- As3NS4Br2 (space group Cm): r2SCAN+D4 ΔEf 0.1 eV per atom
- TlFeO2 (space group I-42d): r2SCAN+U computed E_gap 2.6 eV
- ThCoNi4 (space group R-3m): r2SCAN mean atomic volume 14 Å3/atom
- NbTeBr2Cl (space group P2/c): r2SCAN+D4 ΔEf -1.0 eV per atom
- Ra2BaUO6 (space group P1): PBEsol density 7.45 g/cm^3
- KMo4O3N3 (space group P-4m2): PBE magnetization M 0.0 μ_B/atom
- Tl2HgO2 (space group P-3m1): HSE06 computed direct band gap 2.57 eV
- GeMo2Si3N8 (space group Pm): HSE06 computed E_gap 2.0 eV
- SrHf3C2N2 (space group R-3m): r2SCAN density 10.49 g/cm^3, E_compound − E_competing phases 31 meV per atom, cohesive energy of the solid 7.03 eV per atom, density of states at the Fermi energy 0.10 per eV per atom
- Na2CdGe2S6 (space group Fdd2): r2SCAN+rVV10 ΔEf -0.8 eV per atom
- LiMn2Br6 (space group P1): r2SCAN+rVV10 magnetization M 1.0 μ_B/atom
- Na2CrOsO6 (space group Fm-3m): r2SCAN magnetization M 0.2 μ_B/atom